DFT results

Ni2Pt2GeSi3 (space group Pm), on the lattice of Ir2Pt2GeSi3 by WC → N(E) within ~0.2 eV of EF 0.312 states/eV per atom
LaRu3Si2 (space group P6/mmm), [0001] axis strained uniaxially by -3% by DFT-PBEsol → N(E) within ~0.2 eV of EF 0.817 states/eV per atom
Li2PtPdZn4 (space group R-3m), [11-20] axis strained uniaxially by -1% by DFT (LDA) → N(E) within ~0.2 eV of EF 0.296 states/eV per atom, energy relative to the unstrained structure 0.195 meV per atom, axial stress under uniaxial loading (tensile positive) -0.471 GPa
NiAs-type CuSn (space group P63/mmc) by DFT (LDA) → N(E) within ~0.2 eV of EF 0.321 states/eV per atom, mean carrier speed at the Fermi energy 11.22 10⁵ m/s
GeHfCSn (space group P3m1) by PBEsol+SOC → N(E) within ~0.2 eV of EF 0.479 states/eV per atom, mean carrier speed at the Fermi energy 3.719 10⁵ m/s
In2NP (space group R3m) by DFT-r2SCAN → N(E) within ~0.2 eV of EF 0.099 states/eV per atom
Fe2CoNiB2 (space group Fmm2), +0.75% biaxial strain parallel to (001) by DFT (LDA) → N(E) within ~0.2 eV of EF 1.108 states/eV per atom, spin polarization near the Fermi level -30.81 %, maximum spin magnetic moment on a single atom 1.362 μ_B, energy relative to the unstrained structure 0.879 meV per atom, average in-plane normal stress (+ tensile, − compressive) 2.762 GPa
W3GeSi5 (space group Fmm2), [001] axis strained uniaxially by -2% by DFT-PBE (remark: doubtful) → N(E) within ~0.2 eV of EF 0.090 states/eV per atom
titanium(IV) sulfide (TiS2) (space group P-3m1), -3% biaxial strain parallel to (0001) by PW91 → N(E) within ~0.2 eV of EF 0.229 states/eV per atom, mean carrier speed at the Fermi energy 4.175 10⁵ m/s
bcc strontium by DFT-PBEsol → N(E) within ~0.2 eV of EF 1.127 states/eV per atom
elemental selenium (Se) (space group Pmma), +2.4% biaxial strain parallel to (100), zero out-of-plane strain by DFT-PBEsol → N(E) within ~0.2 eV of EF 0.512 states/eV per atom, energy relative to the unstrained structure 10.53 meV per atom, average in-plane normal stress (+ tensile, − compressive) 3.418 GPa
Cr4GaAlC2 (space group P-6m2) by RPBE → N(E) within ~0.2 eV of EF 0.786 states/eV per atom
ordered NiGe0.5Si0.5 (space group P21/m) by revTPSS → N(E) within ~0.2 eV of EF 0.311 states/eV per atom
MoRu2Co (space group P-6m2) by DFT-PBEsol → N(E) within ~0.2 eV of EF 1.105 states/eV per atom, spin polarization near the Fermi level 1.04 %, maximum spin magnetic moment on a single atom 1.185 μ_B, polarization-averaged intraband plasma energy 6.297 eV, intraband plasma frequency ωp (E ∥ ab) 6.507 eV, Drude ħω_p (c-axis component) 5.854 eV
NiRu (space group P4/mmm), keeping the NiFe lattice by WC → N(E) within ~0.2 eV of EF 1.133 states/eV per atom, mean carrier speed at the Fermi energy 4.373 10⁵ m/s, maximum spin magnetic moment on a single atom 0.000 μ_B
ZrTaC2 (space group R-3m), +2.4% uniaxial strain along [0001] by AM05 → N(E) within ~0.2 eV of EF 0.287 states/eV per atom, mean carrier speed at the Fermi energy 7.250 10⁵ m/s
CsCl-type TiCu by MS2 (remark: doubtful) → N(E) within ~0.2 eV of EF 0.562 states/eV per atom, spin polarization near the Fermi level -12.75 %
AuAg3In3Ga (space group Amm2) by AM05 → N(E) within ~0.2 eV of EF 0.301 states/eV per atom
HfTiVN3 (space group I4mm) by optB88-vdW → N(E) within ~0.2 eV of EF 0.509 states/eV per atom
germanium(IV) selenide (GeSe2), free-standing 2D crystal, keeping the TiSe2 lattice by DFT-PBEsol (remark: doubtful) → N(E) within ~0.2 eV of EF 0.348 states/eV per atom
ordered NbAs0.5P0.5 (space group Imm2), uniaxially strained by +3% along [010], zero transverse strain by optB88-vdW → N(E) within ~0.2 eV of EF 0.207 states/eV per atom, energy relative to the unstrained structure 12.90 meV per atom, axial stress under uniaxial loading (tensile positive) 7.832 GPa
TiZr2NbSi4 (space group Pmmm), +1.2% biaxial strain parallel to (001) by DFT-PBE → N(E) within ~0.2 eV of EF 0.515 states/eV per atom
TiWS2Te2 (space group P3m1) by rev-vdW-DF2 → N(E) within ~0.2 eV of EF 0.487 states/eV per atom
Ti3Co2NiSi3 (space group Amm2), -3% uniaxial strain along [100] by DFT-PBEsol → N(E) within ~0.2 eV of EF 0.846 states/eV per atom, energy relative to the unstrained structure 7.247 meV per atom, axial stress under uniaxial loading (tensile positive) -5.178 GPa